Computed values

formula; space group; system; functional; remark; result
Ge (germanium); -; defect pair of the fluorine interstitial and a sulfur substitutional, at the measured lattice, charge -1, atom: S with 2 Ge at 2.28 Å and 1 F at 2.78 Å, part of the defect; r2SCAN; -; ground-state partial charge on sulfur from Bader analysis -0.80 e
InP (indium phosphide); -; defect pair of a substitutional sulfur impurity at the phosphorus site and phosphorus on the indium site, charge +1, atom: S with 3 In at 2.52 Å and 1 P at 3.16 Å, part of the defect; r2SCAN; -; ground-state partial charge on sulfur from Bader analysis -0.86 e
Mo2C (dimolybdenum carbide); No. 60; sulfur interstitial, a further low-energy defect structure, host C dislodged to an off-lattice position by S taking its site, 6 Mo and 1 C around the S atom, which lies 0.47 Å from the closest ideal C site; r2SCAN; -; "S Bader charge -1.11 e; sulfur atomic volume V from Bader partitioning 13.9 Å³"
Al (aluminum); No. 225; sulfur interstitial migration, highest-lying saddle configuration for diffusion in 3D, sulfur neighboured by 6 Al, host aluminum dislodged from lattice sites; r2SCAN; -; "S Bader charge -2.22 e; sulfur atomic volume V from Bader partitioning 22.8 Å³"
zinc-blende ZnS; No. 216; defect pair of the hydrogen interstitial and a vacant zinc site, defect charge of -1; r2SCAN; leaves out electrons in basins with no nucleus; "Bader charge on a single S atom at 1.9 Å from the defect centre -0.49 e; average net Bader charge of 3 sulfur atoms at a distance of 2.5 Å from the defect centre -0.91 e; average net Bader charge of 3 zinc atoms at a distance of 3.4 Å from the defect centre 0.94 e; average net Bader charge of 6 zinc atoms at a distance of 3.8 Å from the defect centre 0.93 e; average net Bader charge of 3 zinc atoms at a distance of 4.2 Å from the defect centre 0.93 e"
2H-MoS2; P63/mmc; F on S's site next to Ti on Mo's site, 2H polytype, at the measured lattice, charge -1; r2SCAN; -; "average net Bader charge of 2 sulfur atoms at a distance of 3.4 Å from the defect centre -0.65 e; average net Bader charge of 2 molybdenum atoms at a distance of 4.0 Å from the defect centre 1.24 e; average net Bader charge of 2 sulfur atoms at a distance of 4.1 Å from the defect centre -0.65 e"
(OH + H)/Si(100)-(2×1) (one pair per dimer, all OH on one side of the row); -; "S atom (in a molecule with no bond to the surface; bonded to H and C; accepting an H bond from O, donating an H bond to O) of intact adsorbed HexSH, coverage 0.85 × 10¹⁴ cm⁻²"; r2SCAN on r2SCAN+rVV10 geometries; the surface is metastable, as it has a lower form; "Bader effective charge of sulfur in the ground state -0.09 e; Bader charge of S with the core hole (hole charge included) -0.04 e; extra electrons in the adsorbate's Bader volumes with the core hole relative to the ground state (overestimate of charge transfer) 0.13"
Ir (iridium); No. 225; cleavage along a (111) plane doped with S at Ir sites, 1 S per 4 primitive in-plane unit cells (planar density 3.91 × 10¹⁴ cm⁻²), electrically neutral cell, fracture plane between layers 2.22 Å apart, S inside the crystal before fracture; r2SCAN; -; "S Bader charge -0.11 e; minimum S-Ir distance 2.242 Å; expansion perpendicular to the sheet 0.08 Å"
Ti; P63/mmc; interstitial S, most stable site, S next to 6 Ti; r2SCAN; -; "S Bader charge -1.84 e; sulfur atomic volume V from Bader partitioning 18.7 Å³"
monoclinic hafnium oxide; No. 14; defect pair of a substitutional yttrium impurity at the hafnium site and a substitutional sulfur impurity at the oxygen site, charge +1, on the O site with 3 Hf at 2.04 to 2.14 Å, atom: S with 1 O at 1.71 Å, 3 Hf at 2.51 to 2.67 Å and 1 Y at 2.71 Å, part of the defect; r2SCAN; -; ground-state partial charge on sulfur from Bader analysis -0.14 e